DFT-r2SCAN gives LaYO3 (space group #74) ((100) biaxial strain, ε = +2%) a cell volume per atom of 15.8 Å³ per atom.

DFT-PBEsol predicts that Pb3TaSn2O9 (space group #164) has a cell volume per atom of 13.8 Å³ per atom.

DFT-PBEsol predicts that SrNiRuGe2 (space group #119) ((100) biaxial strain, ε = +1.6%) has a cell volume per atom of 18.4 Å³ per atom.

BEEF-vdW gives BiTeSe3 (space group #11) (at 1.5 GPa) a cell volume per atom of 31.5 Å³ per atom.

DFT-r2SCAN predicts that Lu3Si (space group #221) has a cell volume per atom of 22.7 Å³ per atom.

DFT-HSE06 gives NpSbS (space group #129) a cell volume per atom of 24.6 Å³ per atom.

PET-MAD-S 1.6+D3(BJ) (machine-learned potential) gives NaLi2AgI4 (space group #82) a cell volume per atom of 34.6 Å³ per atom.

DFT-r2SCAN gives ZnAl2HfN4 (space group I-42m) a cell volume per atom of 11.9 Å³ per atom.

DFT-HSE06 predicts that MgCdHg4S6 (space group #8) (uniaxial [100] strain of +0.8%) has a cell volume per atom of 25.4 Å³ per atom.

DFT-r2SCAN predicts that Sc3SiS2 (space group #71) ((001) biaxial strain, ε = +0.5%) has a cell volume per atom of 18.8 Å³ per atom.

DFT-HSE06 gives AlSiO3 (space group P-31m) (+2% uniaxial strain along [1-100]) a cell volume per atom of 10.8 Å³ per atom.

PET-OMat-S (machine-learned potential) predicts that Sc2MnS (space group Cmcm) (remark: doubtful: it relaxed to a cell whose proportions differ from the given one's by over 8%) has a cell volume per atom of 17.9 Å³ per atom.